According to optB88-vdW//rev-vdW-DF2, the reaction C2H2* → CHC* + H* on Ru/Si-terminated CsCl-type RuSi(110) precovered with 14.4 Si per nm² (0.97 nm² cell) (remark: the same calculation in rev-vdW-DF2 missed its lab check on clean surfaces' barriers; the barrier may be too high, as the path starts above the reactants' lowest state; the surface itself rearranges; the barrier may be too low, as DFT didn't follow the whole path) has an energy of the transition state relative to the gas-phase reactant of -0.46 eV and an energy of the transition state less that on the clean surface, both relative to the gas of 0.03 eV. According to LAK on r2SCAN geometries, an In atom (bonded to 6 O; 3.98 Å from the defect) at an O vacancy holding two H (charge +2; as one H on metal and a hydroxyl; the missing O was bonded to 1 In and 2 Ga; nearest metals Ga at 1.8 Å, Ga at 1.9 Å, In at 2.5 Å, Ga at 3.2 Å and Ga at 3.6 Å) in indium gallium oxide (amorphous, 1 In per 5 Ga) (remark: such values missed their lab check, which had only other elements; a learned potential made the glass) has a quadrupole coupling C_Q of ¹¹⁵In of 194 MHz. At the HSE06 on r2SCAN geometries level, an O atom (bonded to 3 In; 3.13 Å from the defect) at an O vacancy (charge +2; the missing O was bonded to 3 In; nearest metals In at 2.1 Å, In at 2.2 Å, In at 2.4 Å, In at 2.8 Å and In at 3.3 Å) in a-In2O3 (remark: such values missed their lab check; a learned potential made the glass) shows a quadrupole coupling C_Q of ¹⁷O of 6.95 MHz. According to DFT-HSE06, interstitial hydrogen in amorphous indium silicon oxide (In:Si = 5:1) (structure 4, 155 atoms per cell) (remark: a learned potential made the glass; not checked against measurements; the RPA puts such levels lower in energy) has a transition level below conduction band (+1/-1, between each charge's most stable site, counting only the hydride at -1) of -1.05 eV. At the r2SCAN-D4/SMD//B3LYP-D4 level, the aqueous Cd(OH)(H2O)2-TeH + HBr reaction (Cd–Te cleavage, CdTe cluster model) (3 additional explicit water molecules, 1 M preassociated etchant, incoming ligand binds to the metal first) (remark: this method missed its lab check; the metal has fewer neighbors than in many solids, so may react far more easily than its film; the metal may hold too few waters; ωB97M-V's barriers on metals are below measured ones) shows a Gibbs energy barrier at 25 °C (largest rise from the reactants or any minimum reached first) of 53.4 kJ/mol and a log10 of the Eyring rate per bond in s⁻¹ (25 °C, 1 mol/L of preassociated etchant) of 3.4. According to r2SCAN ΔSCF, an In atom (neighbours O at 1.99, 2.02, 2.15 and 2.18 Å; nearest metal Zn at 3.09 Å; 1.69 Å from the defect) at an O vacancy (charge +2; the missing O was bonded to 2 In and 1 Zn; nearest metals In at 1.7 Å, In at 2.4 Å, Zn at 2.8 Å, Ga at 3.1 Å and Zn at 3.5 Å) in amorphous InGaZnO_x (In/Ga/Zn molar ratio 2/1/2) (remark: not checked against measurements; a learned potential made the glass; without the cell's charged background, about 0.2 eV higher per unit of positive charge) has a core-level In 3d binding-energy shift (relative to its element's mean in the defect-free film) of 0.45 eV. According to DFT-HSE06, interstitial Ir in β-Si3N4 (P63/m) (charge +2, spin 1/2, about Ci symmetry, nucleus: N with 3 Si at 1.75 to 1.76 Å and 1 Ir at 2.53 Å, 2.53 Å from the atom with the most spin, mean of 2 alike) has a principal ¹⁴N hyperfine value (smallest in size) of 13.6 MHz, a principal ¹⁴N hyperfine value (middle in size) of 13.7 MHz, a principal ¹⁴N hyperfine value (largest in size) of 33.0 MHz and a core-polarization part of the isotropic ¹⁴N hyperfine coupling of -6.13 MHz. According to TASK, Ga interstitial near the amorphous Al2O3/amorphous InGa3Zn2O8 interface (1.8 Å into amorphous InGa3Zn2O8 from interface 1, bonded to 4 O at charge +3 and to 3 O + 1 Zn at charge +1) (remark: one site in one model; a metastable level in HSE06; includes a wider rearrangement of the stack; not converged with the cell's size; the same calculation in HSE06 missed its lab check) has a transition level above valence band of amorphous InGa3Zn2O8 (+2/+1) of 1.52 eV. According to DFT-r2SCAN, polar orthorhombic (Pca21) ZrO2 with N on 3.12% of the anion sites and compensating vacancies on 1.56% of the O sites ((001) film at -2% biaxial strain, Zr32O61N2 cell, uniform polarization reversal with oxygen crossing the cation planes, through Pbcm) (remark: the same calculation in r2SCAN+rVV10 missed its lab check; real films switch at far lower fields) has an intrinsic coercive field from the path's steepest slope (forward) of 18.0 MV/cm and an intrinsic coercive field from the path's steepest slope (backward) of 16.5 MV/cm. At the ωB97M-V//ωB97X-D3(BJ) level, the gas-phase oxidative-addition pathway from RhCl(CO) + H2S to RhH(SH)Cl(CO) (remark: this method missed its lab check on activation energies) shows an activation enthalpy at 298 K (from separated reactants, triplet path) of 38.3 kJ/mol. According to transition-state theory on RPBE, one Ta adatom on strained Al(111) (εxx = εyy = +3%) (remark: not checked against measurements; the prefactor is assumed, and may be tenfold off) has a rate per path of exchange with a surface atom (25 °C) of 1.3e+11 s⁻¹ and a rate per path of exchange with a surface atom (100 °C) of 3.6e+11 s⁻¹. At the ωB97M(2) with measured sublimation enthalpies and rev-vdW-DF2's formation energy of the solid level, the reaction Mo(C6H6)2(g) + 2 SiH3CH3(g) → MoSi2(s) + 2 C6H6(g) + C2H4(g) + 4 H2(g) (remark: the same calculation in ωB97M-V missed its lab check) shows a reaction enthalpy at 298 K of -1.26 eV. According to RPBE on r2SCAN geometries, vacancy-mediated migration of K in cubic Nb (#229) (replacing niobium, with a niobium-site vacancy as its partner) (remark: the same calculation in r2SCAN missed its lab check on differences between solutes) has an activation energy of diffusion with equilibrium vacancies of 2.49 eV and an activation energy of diffusion at a fixed vacancy concentration of -0.12 eV. At the HSE06 ΔSCF on r2SCAN+rVV10 geometries level, a C atom (bonded to 3 H and C; one of 2 alike) of intact adsorbed iPrOH on clean (100) surface of silicon with p(2×2) ordering of buckled dimers (surface coverage 0.85 nm⁻²) (remark: not checked against measurements) shows a core-level C 1s binding-energy shift (relative to C bonded to 3 H and C in gaseous iPrOH, a mean over 2 such atoms) of -0.12 eV. At the LAK on r2SCAN geometries level, an O atom (bonded to 4 In; to 3 In without the defect; 3.14 Å from the defect) at interstitial H (charge +1; as a hydroxyl; nearest metals Ga at 2.7 Å, In at 2.7 Å, In at 2.8 Å, In at 2.9 Å and In at 3.0 Å) in amorphous InGaZnO_x (In/Ga/Zn molar ratio 4/1/1) (remark: such values missed their lab check; a learned potential made the glass; includes a lasting rearrangement of the glass) shows a quadrupole coupling C_Q of ¹⁷O of 2.25 MHz. At the transition-state theory on PBEsol with r2SCAN+rVV10's prefactor level, Pt/Cu(110) (single adatom, 1.5% biaxial compression) (remark: not checked against measurements) shows a rate per path of hopping in the second easiest direction (25 °C) of 2.2e-24 s⁻¹, a rate per path of hopping in the second easiest direction (100 °C) of 3.8e-17 s⁻¹, a rate per path of hopping in the second easiest direction (250 °C) of 6.9e-09 s⁻¹ and a rate per path of hopping in the second easiest direction (400 °C) of 0.00026 s⁻¹. According to rev-vdW-DF2, CH3C(CH2)CH3* on Al-terminated Ni2Al3(10-11) has a shortest bond from adsorbate C to surface Al of 2.03 Å and a longest C-C bond length within the adsorbate of 1.55 Å. At the r2SCAN+rVV10//rev-vdW-DF2 level, the elementary step SiHI2* → SiI2* + H* on the Si-terminated (110) surface of Mo3Si at a preadsorbed Si coverage of 11.8 nm⁻² (surface cell area 1.35 nm²) (remark: the same calculation in rev-vdW-DF2 missed its lab check on clean surfaces' barriers) shows an activation barrier from the adsorbed reactant of 0.90 eV and an energy of the transition state less that on the clean surface, both relative to the gas of 1.04 eV. According to PBEsol ΔSCF on r2SCAN+rVV10 geometries, an O atom (in C13H17O4Zr; bonded to C and O; accepting an H bond from O; one of 2 alike) of the adsorbed product of the step O-Zr(MeCp)2(OMe)* + O3 → O-Zr(MeCp)(OMe)(MeCpO3)* (earlier: Zr(MeCp)2Me(OMe) binds at O-H and loses Me as CH4) on α-cristobalite SiO2(101) with 4.9 single silanols per nm² (coverage 0.61 per nm²) (remark: not checked against measurements; the product may have lower forms; less sure, as electrons probably drifted into a level that the hole pulls down) has a core-level O 1s binding-energy shift (relative to O bonded to O in gaseous O3) of -2.42 eV. At the DFT-r2SCAN level, an extra Cl atom in amorphous Mo2C (in one cell, at the highest saddle of the easiest endless path, with nearby atoms Mo 2.25, Mo 2.30, Mo 2.32, Mo 2.38, C 2.56, Mo 2.72, Mo 2.86 Å away) (remark: a learned potential made the glass; no mode is imaginary here, as the unstable one also moves the host) shows a vibrational frequency of Cl in the fixed host (lowest of three modes) of 287 cm⁻¹, a vibrational frequency of Cl in the fixed host (middle of three modes) of 384 cm⁻¹ and a vibrational frequency of Cl in the fixed host (highest of three modes) of 439 cm⁻¹. At the ωB97X-D3(BJ) level, the vapor-phase conversion of WO2Cl2 and Al(C2H5)3 into WO2(C2H5)Cl and Al(C2H5)2Cl by exchange of ligands shows a reaction entropy at 298 K and 1 bar of 12.0 J/(mol K) and a zero-point contribution to the reaction enthalpy of 2.1 kJ/mol. According to r2SCAN+rVV10, the etch step (*Ge)2(*GeH)Ge(OH) + H2O(g) → (*Ge)(*GeH)Ge(OH)2 + *GeH (H2O breaking the Ge-Ge back bond) on (OH + H)/Ge(100)-(2×1) (one pair on each dimer, every OH on the same side of the row) (at the Ge that loses its 2.45 Å bond, starting from O at 1.80 Å and Ge at 2.44, 2.45, 2.52 Å, 1.28 nm² surface cell) (remark: its k-points omit Γ, so the gap may be too wide) has a highest occupied level of the slab (before the step, relative to vacuum) of -5.08 eV and a lowest unoccupied level of the slab (before the step, relative to vacuum) of -3.68 eV. According to RPBE//rev-vdW-DF2, the reaction Ni(Me-amd)2(g) + 2 N2H4(g) → Ni(s) + 8 HCN(g) + 9 H2(g) (Me-amd: N,N'-dimethylacetamidinate) (remark: this method missed its lab check, putting depositions too far uphill) has an electronic reaction energy of 9.49 eV, a reaction free energy with each gas at 1 bar (200 °C) of -2.23 eV, a reaction free energy with each gas at 1 bar (300 °C) of -4.15 eV and a reaction free energy with each gas at 1 bar (400 °C) of -6.09 eV. At the r2SCAN + one-dimensional multiphonon theory with HSE06 coupling level, the C–vacancy complex (C_O–V_O) in beta-Ga2O3 (on O bonded to 3 Ga at 1.91 Å on average and O bonded to 4 Ga at 2.01 Å on average, magnetization 0 μB per cell at charge 0 and 1 μB per cell at charge -1) (remark: one charge is never the lowest (negative U); one vibration describes it poorly; from an extrapolated curve; such values missed their lab check badly, and real capture can be far faster) shows a direct multiphonon capture cross-section at 300 K (electron capture at charge 0) of 4.9e-23 cm².